{"formula": "NH(a) → H(a) + N(a) dissociation step on the Mo(111) facet", "xc": "rev-vdW-DF2", "remark": "this method missed its lab check", "transition-state energy relative to the adsorbed reactant [eV]": 0.77}
{"formula": "splitting of chemisorbed CH₂N into adsorbed CH₂ and a nitrogen adatom on Si-terminated C54-type TiSi₂(111)", "xc": "rev-vdW-DF2", "remark": "this method missed its lab check", "transition-state energy relative to the adsorbed reactant [eV]": 0.84}